First-principles data

At the MACE-MPA-0 (machine-learned potential) level, a (100)-oriented RhLaGeO surface (space group P4/nmm, tetragonal) (slab thickness = 10.3 Å) shows a surface energy γ of 1.22 J/m^2.

According to r2SCAN meta-GGA, the (11-20) surface of Co2AgCu (space group R-3m) (6.5 Å film) has a surface energy γ of 1.47 J/m^2.

According to DFT (PBEsol), a (101)-oriented AlAu surface (space group I4/mcm, tetragonal) (slab thickness = 10.5 Å) has a surface energy γ of 1.15 J/m^2.

According to DFT-LDA, a (100)-oriented SnPtTe surface (space group Pca2₁, orthorhombic) (slab thickness = 13.0 Å) (remark: doubtful: it includes the strain energy of another functional's geometry) has a surface energy γ of 0.97 J/m^2.

At the PET-MAD-S 1.6 (machine-learned potential) level, the (001) surface of ScZr2P (space group Cmcm) (12.5 Å film) shows a surface energy γ of 2.19 J/m^2.

According to r2SCAN meta-GGA, a (11-20)-oriented Sn₂Ag₅Pd surface (space group P3m1, trigonal) (slab thickness = 7.7 Å) has a surface energy γ of 0.65 J/m^2.

According to DFT-LDA, the (11-20) surface of CaZrP2 (space group R3m) (3.8 Å film) (remark: doubtful: it includes the strain energy of another functional's geometry) has a surface energy γ of 1.09 J/m^2.

At the MACE-MPA-0 (machine-learned potential) level, a (100)-oriented IrBaGe surface (space group P4/nmm, tetragonal) (slab thickness = 6.3 Å) shows a surface energy γ of 0.65 J/m^2.